We ran PBE on ScAlPb4Nb2O12 in Amm2 (remark: doubtful: the cell and its end members may not have kept one structure) and found that its energy of mixing from ScPb2NbO6 and AlPb2NbO6 in the Pmm2 structure is -6.641 meV/atom.